GaS2 in P-1
functional: r²SCAN+rVV10
bulk modulus B: 26 GPa

holmium gallium silicide (Ho2Ga3Si) in P6/mmm
functional: r2SCAN meta-GGA
bulk modulus B: 92 GPa

DySc2Bi in Cmcm
functional: r2SCAN meta-GGA
bulk modulus B: 65 GPa

lithium zirconium tungsten oxide (Li2ZrWO6) in R3
functional: DFT (PBEsol)
bulk modulus B: 116 GPa

titanium molybdenum boride (Ti3Mo3B4) in Amm2
functional: r2SCAN meta-GGA
bulk modulus B: 253 GPa

Cd3O2S in Cc
functional: r2SCAN meta-GGA
bulk modulus B: 88 GPa

CaCd(CO3)2 in R-3
functional: r2SCAN meta-GGA
bulk modulus B: 94 GPa

iron oxide (Fe8O9) in P-1
functional: r²SCAN+U
bulk modulus B: 157 GPa

ZnAlSbTe in R3m
functional: r²SCAN+rVV10
bulk modulus B: 54 GPa

Li4V3OF11 in P1
functional: r²SCAN+U
bulk modulus B: 68 GPa

rubidium scandium molybdenum oxide (RbScMo2O8) in P-3m1
functional: r²SCAN+rVV10
bulk modulus B: 38 GPa

CoRu3 intermetallic in P63/mmc
functional: DFT-LDA
bulk modulus B: 354 GPa

strontium phosphide (Sr3P14) in P21/c
functional: r2SCAN meta-GGA
bulk modulus B: 25 GPa

Mg4TeSe3 in P-43m
functional: r2SCAN meta-GGA
bulk modulus B: 46 GPa

hexagonal YGaO3 in P63cm
functional: r2SCAN meta-GGA
bulk modulus B: 174 GPa

MoZn6 in Fm-3m
functional: r2SCAN meta-GGA
bulk modulus B: 109 GPa

Ba5B4O10F2 in C2/c
functional: r2SCAN meta-GGA
bulk modulus B: 69 GPa

Na2Pd3Sn5 intermetallic in Cmc21
functional: r2SCAN meta-GGA
bulk modulus B: 70 GPa

HfF4 in C2/c
functional: r2SCAN meta-GGA
bulk modulus B: 149 GPa

Na2ZnSiTe4 in I-42m
functional: r²SCAN+rVV10
bulk modulus B: 27 GPa

Sc2SO6 in P212121
functional: r2SCAN meta-GGA
bulk modulus B: 182 GPa

KPaO3 in Pm-3m
functional: r2SCAN meta-GGA
bulk modulus B: 144 GPa

Ho11Ni4Al9 intermetallic in Cmmm
functional: r2SCAN meta-GGA
bulk modulus B: 78 GPa

Mn(SeO3)2 in P21/c
functional: r2SCAN meta-GGA
bulk modulus B: 41 GPa